Computed values

compound & space group & theory & result \\
\hline
layered perovskite Nb2LaLiO7 & I-4m2, #119 & MACE-MPA-0 (machine-learned potential) & volume 13.9 A^3/atom \\
bcc tantalum & - & PBEsol+SOC & density of states N(E) averaged over approximately E_F ± 0.2 eV 1.418 states/eV per atom; mean Fermi velocity ⟨v_F⟩ 5.707 10⁵ m/s \\